With r2SCAN+rVV10, we obtain for F-43m CuI(110) covered by F-43m InP(110) (remark: not checked against measurements) a hole barrier from the film into the substrate of -0.74 eV and an electron barrier from the substrate into the film of -1.22 eV. With r2SCAN+rVV10 with HSE06 band edges, we obtain for F-43m InAs(110) covered by F-43m CdS(110) a hole barrier from the film into the substrate of -1.31 eV. Calculations on F-43m AlAs(110) on I-42d ZnSiAs2(110), fit 3 with r2SCAN+rVV10 (remark: this method missed its lab check) yield a hole barrier from the film into the substrate of -0.32 eV and an electron barrier from the substrate into the film of 0.03 eV. With r2SCAN+rVV10 with HSE06 band edges, we obtain for Pnma Sb2Se3(100) covered by Ama2 Sr2SnS4(010) a hole barrier from the film into the substrate of -0.22 eV and an electron barrier from the substrate into the film of 2.03 eV. Calculations on F-43m BAs(110) covered by P2_1/c NdS2(100) with r2SCAN+rVV10 with HSE06 band edges (remark: 4f levels left out) yield a hole barrier from the film into the substrate of -0.90 eV and an electron barrier from the substrate into the film of -1.64 eV. With r2SCAN+rVV10 with HSE06 band edges, we obtain for P-3m1 MgBr2(0001) covered by R-3c Ga2O3(0001) a hole barrier from the film into the substrate of 0.20 eV and an electron barrier from the substrate into the film of -0.63 eV. Calculations on P4_2/mnm GeO2(100) covered by P-3m1 CaMg2N2(10-11) with r2SCAN+rVV10 with HSE06 band edges yield a hole barrier from the film into the substrate of 3.49 eV and an electron barrier from the substrate into the film of 3.04 eV. With r2SCAN+rVV10 with HSE06 band edges, we obtain for I-42d MgGeP2(001) covered by I-42d ZnSnAs2(100) (remark: not checked against measurements) a hole barrier from the film into the substrate of 0.83 eV and an electron barrier from the substrate into the film of -0.61 eV. Calculations on P6_3mc AlN(11-20) covered by Cm AlGa3N4(010) [wurtzite (11-20)] with r2SCAN+rVV10 with HSE06 band edges yield a hole barrier from the film into the substrate of 0.60 eV and an electron barrier from the substrate into the film of -1.31 eV. Calculations on Ia-3 La2O3(110) on Pnma YScO3(001) with r2SCAN+rVV10 with HSE06 band edges yield a hole barrier from the film into the substrate of 0.00 eV and an electron barrier from the substrate into the film of -1.40 eV. Calculations on I-42d MgSiAs2(100) covered by C2/m Al2O3(100) with r2SCAN+rVV10 with HSE06 band edges yield a hole barrier from the film into the substrate of -4.21 eV and an electron barrier from the substrate into the film of 0.67 eV. With r2SCAN+rVV10 with HSE06 band edges, we obtain for Fm-3m RbH(100) on R-3m LaCuO2(01-12) a hole barrier from the film into the substrate of 0.13 eV and an electron barrier from the substrate into the film of 0.21 eV.